{"formula": "α-alumina", "case": "H_i-Si_Al pair, charge -1, spin 1/2, about C3 symmetry, nucleus: Al with 6 O at 1.84 to 1.98 Å, 3.2 Å from the atom with the most spin, mean of 3 alike", "xc": "r2SCAN on HSE06 geometries", "remark": "the isotropic part lacks core polarization", "²⁷Al isotropic hyperfine coupling constant [MHz]": 8.60, "²⁷Al dipolar hyperfine coupling b (A∥ = a_iso + 2b) [MHz]": 0.83}
{"formula": "wurtzite AlN", "sg": "P63mc", "case": "vacancy of Al, charge -1, spin 1, about Cs symmetry, nucleus: Al with 4 N at 1.86 to 1.90 Å, 1.89 Å from the atom with the most spin", "xc": "PBEsol on HSE06 geometries", "remark": "the isotropic part lacks core polarization", "²⁷Al isotropic hyperfine coupling constant [MHz]": -9.50, "²⁷Al dipolar hyperfine coupling b (A∥ = a_iso + 2b) [MHz]": 0.53}